PET-MAD-S 1.6 (machine-learned potential) predicts that SrMg$_{2}$Au$_{2}$Pb$_{2}$ (R$\bar{3}$m) has a polycrystalline shear modulus in the Voigt-Reuss-Hill approximation of 18.28 GPa, an E$_{VRH}$ of 47.81 GPa, a C$_{11}$ of 101.6 GPa, a C$_{12}$ of 36.59 GPa, a C$_{13}$ of 20.64 GPa and a C$_{33}$ of 47.39 GPa.
MACE-MPA-0 (machine-learned potential) gives LaPdGaSi (Cmcm) a polycrystalline shear modulus in the Voigt-Reuss-Hill approximation of 34.00 GPa, an E$_{VRH}$ of 89.78 GPa, a VRH Poisson's ratio of 0.320, a v$_{L}$ (polycrystal) of 4.345 km/s, a transverse acoustic velocity v$_{T}$ in polycrystalline form of 2.235 km/s and an elastic-constant Debye temperature T$_{D}$ of 270.4 K.